We ran DFT (r2SCAN) on BaAgBiS3 (P21/m) and found that its d_avg (S site to first-shell neighbours) is 2.967 Å.

When niobium sulfide (Nb2S5) (No. 12) is calculated with DFT (PBEsol), the d_avg (S site to first-shell neighbours) is 2.379 Å.

When gallium aluminum sulfide (Ga2Al3S8) (No. 12) is calculated with DFT (r2SCAN), the d_avg (S site to first-shell neighbours) is 2.374 Å.